Molybdenum-site niobium in vanadyl molybdate in P4/n (on 1 of 4 sublattice sites) was studied in GGA-PBEsol, where its substitution energy equals -2.25 eV.

Lead-site rhenium in β-plumbic oxide (on 1 of 8 sublattice sites) was studied in r2SCAN meta-GGA (remark: doubtful), where its substitution energy equals -3.27 eV.

Within TM, calcium-site hafnium in CaRuPd2Ga4 in R-3m (on 1 of 4 sublattice sites) (remark: doubtful: it includes the strain energy of another functional's geometry) is found to have a substitution energy of 0.65 eV.

Within r2SCAN meta-GGA, indium-site mercury (site 1 of 2) in Pd12CuIn3 in P4/mmm (on 1 of 6 sublattice sites) is found to have a substitution energy of 1.32 eV.